Calculated properties

With transition-state theory on rev-vdW-DF2//r2SCAN+rVV10, we obtain for the etch step *Al + *OH + HF(g) + HF(g) → *Al-F + HF(g) + H2O(g) (HF turning OH into H2O, with a second HF as the proton's relay) on AlN(10-10), with one OH on each top Al and one H on each top N (0.93 nm² cell) (remark: not checked against measurements; the products lie above the transition state; the surface is metastable, as it has a lower form) a log10 of the forward rate constant (s⁻¹) at 25 °C, starting from the adsorbed reactant of 5.5, a log10 of the forward rate constant (s⁻¹) at 250 °C, starting from the adsorbed reactant of 8.2 and a log10 of the forward rate constant (s⁻¹) at 600 °C, starting from the adsorbed reactant of 9.7. With PBEsol ΔSCF on r2SCAN geometries, we obtain for a Ti atom (bonded to 4 N at 2.02 to 2.11 Å and 1 O at 2.11 Å; 3.0 Å from the defect's centre; in the electrode's outer plane that the polarization points towards) at a Ti vacancy (in the electrode's outer plane that the polarization points towards) in a stack of orthorhombic Hf0.5Zr0.5O2 capacitor with TiN(111) electrodes (remark: atoms' shifts narrowly missed their lab check; one small model of the interface; atoms move off their sites; the stack's own moments are left out) a Ti 2p binding energy shift with respect to the same atom without the defect of -0.03 eV, a Ti 2p core-level shift in the initial-state approximation, with respect to the same atom in the absence of the defect of -0.10 eV and a final-state relaxation contribution to the Ti 2p BE shift vs. the same atom with no defect of 0.07 eV. Calculations on Sn(NMe2)4 adsorbed on bare TiN(111), ending in Ti (coverage 1.08 per nm², reacted: split into SnC6H16N3 (on Ti), C2H6N (on Ti) and 2 × H (on Ti), 1 Sn-N and 2 C-H bonds opened) with rev-vdW-DF2 (remark: the same calculation in r2SCAN+rVV10 missed its lab check) yield an adsorption energy with surface reaction, referenced to the gas-phase molecule (exothermic negative) of -10.60 eV. With r2SCAN+rVV10, we obtain for the reaction O-H* + Sn(NMe2)4 → O-Sn(NMe2)3* + HNMe2 (first ligand exchange) on monoclinic ZrO2(-111), hydroxylated with 2.3 nm⁻² terminal OH, 2.3 nm⁻² bridging OH and 2.3 nm⁻² H2O (1.33 nm² cell) a d_Sn-O (new bond, final state) of 1.98 Å. With PBEsol, we obtain for the band of the scissor of CH2 bonded to C and Zn (one mode per cell) at the reacting site after the step Hf-O-H* + ZnEt2 → Hf-O-ZnEt* + C2H6 (earlier: HfCl4 binds at O-H and loses Cl as HCl, then H2O replaces the grafted group's Cl with OH, releasing HCl (three times)) on α-cristobalite SiO2(101) with 4.9 single silanols per nm² (1.6 nm² cell) (remark: not checked against measurements; another conformer than in r2SCAN+rVV10; the product may have lower forms) a surface-normal component of the infrared intensity per cell of 1.4 km/mol. With RPBE on r2SCAN+rVV10 geometries, we obtain for a shorted capacitor of polar (Pca21) HfO2 (001) between Ti-ended TiN(111) electrodes (8 cation planes thick, rock-salt TiN strained to fit the film, abrupt single-domain model, polarization counted from cubic fluorite, with 1 O removed for each outermost cation at its top interface, at the top electrode) (remark: the same calculation in r2SCAN+rVV10 missed its lab check; electrons in the film probably pin an interface's barrier; includes any change in the interface's bonding) a change in electron barrier height on polarisation reversal (pointing away from the electrode minus towards it) of 0.92 eV. Calculations on oxidation by aqueous peracetic acid (PAA) of the Ge–Ge bond in germanium modeled as a Ge(OH)F2–GeH3 cluster (3 further explicit waters, etchant at 1 mol/L, multistep oxidation) with LC-ωPBE-D3(BJ)/SMD//B3LYP-D4 (remark: this method missed its lab check; in ωB97M-V/SMD it lies below a neighboring minimum, so is no barrier from that side) yield a Gibbs free energy of the second transition state (H transfer) relative to the separated reactants at 25 °C of 58.3 kJ mol⁻¹. With HSE06 on r2SCAN geometries, we obtain for an O atom (bonded to 1 In and 3 Zn at 2.00 to 2.11 Å) in amorphous InGaZnO_x (In/Ga/Zn molar ratio 5/1/6) (defect-free, quenched sample 5) (remark: such values missed their lab check; a learned potential made the glass) a ¹⁷O quadrupolar coupling constant C_Q of 1.17 MHz. Calculations on gaseous Zr(OMe)4(NCMe) (name: (acetonitrile)tetramethoxozirconium) with G0W0@ωB97X-D3(BJ)//ωB97X-D3(BJ) (remark: not checked against measurements) yield an ionisation energy of occupied level 13, counted from the highest, degenerate levels grouped of 16.9 eV, an ionisation energy of occupied level 14, counted from the highest, degenerate levels grouped of 18.2 eV, an ionisation energy of occupied level 15, counted from the highest, degenerate levels grouped of 21.1 eV, an ionisation energy of occupied level 16, counted from the highest, degenerate levels grouped of 25.8 eV, an ionisation energy of occupied level 17, counted from the highest, degenerate levels grouped of 29.1 eV and an ionisation energy of occupied level 18, counted from the highest, degenerate levels grouped of 29.6 eV. With HSE06-D3(BJ)//r2SCAN+rVV10, we obtain for the reaction SiH4(g) + Cl* → SiH3* + HCl(g) (exchange with a surface group; the two bonds swap partners) at a surface Sn atom next to Ge on Cl-covered Ge(001)-2×1 (2.56 nm² cell) (remark: not checked against measurements) an energy of adsorption before reaction, with negative values for bound states of -0.23 eV, an E(separated products) − E(separated reactants) of 0.09 eV, a reaction energy from separated reactants to adsorbed products, before desorption of -0.02 eV and a desorption energy E_des (gaseous product) of 0.12 eV. With PBEsol on HSE06 geometries, we obtain for an Al_Hf-Y_Zr pair in ZrHfO4 (Pc) (polar orthorhombic phase, Hf and Zr in alternate (001) planes, charge -1, spin 1/2, about C1 symmetry, nucleus: Zr with 7 O at 2.00 to 2.31 Å, 3.2 Å from the atom with the most spin) (remark: this charge is never the stable one; the isotropic part lacks core polarization) a ⁹¹Zr anisotropic hyperfine coupling constant b (A∥ = a + 2b) of -0.21 MHz. Calculations on an O atom (neighbours Ga at 1.84 Å (which has 4 O), Ga at 1.85 Å (4 O), Zn at 1.93 Å (4 O); 3.76 Å from the defect) at an O vacancy (charge +2; the missing O was bonded to 2 Ga and 1 Zn; nearest metals Ga at 1.9 Å, Zn at 2.0 Å, Ga at 2.7 Å, Ga at 3.3 Å and Zn at 3.4 Å) in amorphous gallium-zinc oxide (1:1 Ga:Zn) (1 eV broadening, energy scale calibrated to ZnO's measured peak) with r2SCAN with half a core hole (remark: not checked against measurements; a learned potential made the glass) yield an O K-edge σ_abs at peak 1 of 2 of 1.54 Mb and an O K-edge XANES peak height (absolute cross section, 2nd of 2 peaks) of 0.50 Mb. Calculations on N on O's site next to Ti on Mg's site in MgO (Fm-3m) (charge 0, C4v symmetry, local vibrational mode: the only one, mainly a stretch of Ti-N) with HSE06 at r2SCAN's lattice (remark: its lab check passed, but had no case like this) yield a harm. freq. of 782 1/cm. With binary-encounter-Bethe (BEB) theory on G0W0 levels//ωB97X-D3(BJ), we obtain for gaseous ZnMe(OSiMe3) (name: methyl(trimethylsiloxo)zinc) (remark: not checked against measurements) an incident electron energy at maximum ionization cross section of 77 eV. Calculations on an N atom (bonded to 6 Ti at 2.10 to 2.20 Å; 2.9 Å from the defect's centre; 4.3 Å into the electrode from the electrode's other outer plane) at O on N's site (4.3 Å into the electrode from the electrode's outer plane) in a stack of TiN(001)/m-ZrO2(010)/TiN(001) stack with 5.5 extra O atoms per nm² with LAK ΔSCF on r2SCAN geometries (remark: atoms' shifts narrowly missed their lab check; one small model of the interface) yield a N 1s binding energy shift with respect to the same atom without the defect of -0.05 eV. Calculations on an Al_B-B_N pair in h-BN (P63/mmc) (at the measured lattice, charge +1, spin 1/2, about Cs symmetry, nucleus: N with 3 B at 1.45 Å, 3.15 Å from the atom with the most spin, mean of 2 alike) with r2SCAN on HSE06 geometries yield a C_Q(¹⁴N) of 0.04 MHz and an integrated spin magnetization in the atom's Voronoi volume of 0.022 electrons.